Task: estimate the PBE0-D3(BJ)//ωB97X-D3(BJ) result for the gas-phase dissociative ionization e⁻ + InMe2(iPr-amd) → InMe(iPr-amd)⁺ + CH3 + 2 e⁻ (iPr-amd: N,N'-diisopropylacetamidinato) (remark: not checked against measurements).
Answer: thermochemical threshold energy at 0 K 7.95 eV

Task: estimate the r2SCAN result for an O atom (bonded to 4 In at 2.23 to 2.31 Å) in amorphous In-Ga-Zn oxide (In:Ga:Zn = 4:1:1) (defect-free, quenched sample 7) (remark: such values missed their lab check; a learned potential made the glass).
Answer: quadrupole coupling C_Q of ¹⁷O -1.97 MHz and field-gradient asymmetry η 0.59

Q: What does RPBE give for interstitial F at the coincidence interface of tetragonal MoSi2(110) with N-terminated wurtzite AlN(000-1) (one solute per 0.71 nm² of interface, lattice-matched at 4:9 surface cells with a 0.1° twist, mismatch strain of -2.8% and -3.1% taken up by AlN) (remark: not checked against measurements; an idealized interface, with no sites tried inside the AlN)?
A: The segregation energy from an interstitial site in bulk MoSi2 (negative if bound) (most stable site) is -5.41 eV.

Q: What does PBEsol on HSE06 geometries give for the Ge-Mg pair (Ge_{Al}–Mg_{Al}) in α-Al2O3 (charge +1, spin 1/2, about C1 symmetry, nucleus: O with 4 Al at 1.86 to 1.97 Å, 2.45 Å from the atom with the most spin) (remark: HSE06, which gave the structure, may spread the hole too far)?
A: The isotropic ¹⁷O hyperfine coupling a is -5.48 MHz, the axial ¹⁷O hyperfine coupling b (A∥ = a + 2b) is -14.2 MHz, the quadrupole coupling eQVzz/h of ¹⁷O is 2.32 MHz and the net spin on the atom (in its Voronoi cell) is 0.086 electrons.